Simulation summary

Crystal; System; Method; Remark; Result
amorphous Al2O3 with 7.2 OH per nm²; reaction O-H* + SiPh(OMe)3 → O-SiPh(OMe)2* + MeOH (SiPh(OMe)3 = trimethoxy(phenyl)silane), 2.22 nm² cell; optB88-vdW//r2SCAN+rVV10; "not checked against measurements; one patch of a glass that a learned potential made; the slab has a lower form"; "reaction energy (from the separated reactants to the adsorbed products) -1.76 eV; reaction energy (from the separated reactants to the separated products) -0.91 eV; desorption energy of the gaseous product 0.85 eV"
the reaction Al(EtCp)(CH3)2* → Al(EtCp)(CH3)* + CH3* on Al/Ir-terminated IrAl(110); -; rev-vdW-DF2; this method puts whole depositions too far uphill; reaction energy (each species adsorbed separately) -0.29 eV